Calculated properties

Crystal; System; Method; Remark; log₁₀(D / cm² s⁻¹) at 100 °C for EF = E_CBM, including trapping at q = 0; log₁₀(D / cm² s⁻¹) at 200 °C for EF = E_CBM, including trapping at q = 0; log₁₀(D / cm² s⁻¹) at 300 °C for EF = E_CBM, including trapping at q = 0; log₁₀(D / cm² s⁻¹) at 400 °C for EF = E_CBM, including trapping at q = 0
O-site vacancy in the amorphous phase of InGaZnO₄; 168-atom supercell, sample 1; HSE06 + transition-state theory with r2SCAN prefactors; "a learned potential made the glass; not checked against measurements; the highest saddle's energy is only estimated"; -22.8; -18.2; -15.3; -13.2